DFT results

When the reaction Rh(EtCp)(cod)* → Rh(cod)* + (EtCp)* on Rh(211) precovered with 7.9 O per nm² (1.78 nm² cell, cod: 1,5-cyclooctadiene) is calculated with rev-vdW-DF2 (remark: this method missed its lab check on clean surfaces' barriers), the activation barrier from the adsorbed reactant is 1.06 eV.

When the aqueous cleavage of the Si-O bond of Si(CH3)(OH)2-OSi(OH)3 (a cluster model of a low-k organosilicate) by H2F3⁻ (3 further explicit waters, etchant at 1 mol/L, associative path) is calculated with ωB97M-V/SMD//B3LYP-D4 (remark: this method missed its lab check), the gas-phase electronic part of the Gibbs energy barrier at 25 °C is 94.2 kJ/mol, the continuum solvation part of the Gibbs energy barrier at 25 °C is -32.1 kJ/mol, the zero-point part of the Gibbs energy barrier at 25 °C is -2.5 kJ/mol, the thermal enthalpy part of the Gibbs energy barrier at 25 °C is -1.7 kJ/mol and the entropic (-TΔS) part of the Gibbs energy barrier at 25 °C is 3.5 kJ/mol.